Simulation summary

[r2SCAN+rVV10] tetragonal IrO2(110)/tetragonal ZrAl3(001): ideal work of separation = 3.97 J m-2, closest atomic contact across the interface = 1.71 Å, CPD = 1.79 eV
[r2SCAN+rVV10] cubic ScSe(100)/cubic LiBr(100) (remark: this method failed a lab check: work of separation): ideal work of separation = 0.695 J m-2
[r2SCAN+rVV10] cubic KBr(100)/tetragonal AgYTe2(100): ideal work of separation = 0.146 J m-2, closest atomic contact across the interface = 3.46 Å, interface dipole = -0.208 eV
[r2SCAN+rVV10] orthorhombic CaMnO3(010)/cubic Si(100): ideal work of separation = 3.40 J m-2, closest atomic contact across the interface = 1.66 Å, interface dipole = 1.27 eV
[r2SCAN+rVV10] cubic CaS(100)/tetragonal Th2N2Te(101), coincidence cell 2: ideal work of separation = 0.800 J m-2, closest atomic contact across the interface = 2.47 Å, interface dipole = 0.873 eV
[r2SCAN+rVV10] hexagonal Li3N(10-10)/rhombohedral KPrO2(0001), coincidence cell 2: ideal work of separation = 0.203 J m-2, closest atomic contact across the interface = 2.94 Å, interface dipole = 0.847 eV
[r2SCAN+rVV10] hexagonal Be(0001)/cubic CaS(100) (remark: this method failed a lab check: work of separation): ideal work of separation = 0.603 J m-2
[r2SCAN+rVV10] hexagonal Ti(10-10)/monoclinic ZrO2(110) (remark: this method failed a lab check: work of separation): ideal work of separation = 2.77 J m-2
[r2SCAN+rVV10] cubic Ag(110)/cubic RuAl(110): ideal work of separation = 2.73 J m-2, closest atomic contact across the interface = 2.64 Å, CPD = -0.684 eV
[r2SCAN+rVV10] Fd-3m Lu2Ti2O7(110) on P21/c HfO2(10-1): ideal work of separation = 1.64 J m-2, closest atomic contact across the interface = 1.86 Å, interface dipole = -1.20 eV
[r2SCAN+rVV10] orthorhombic BaMgF4(010)/hexagonal InGaO3(11-20): ideal work of separation = 0.770 J m-2, closest atomic contact across the interface = 2.17 Å, interface dipole = 0.0327 eV
[r2SCAN+rVV10] hexagonal GaN(10-10)/6H SiC(0001)B: ideal work of separation = 3.13 J m-2, closest atomic contact across the interface = 1.59 Å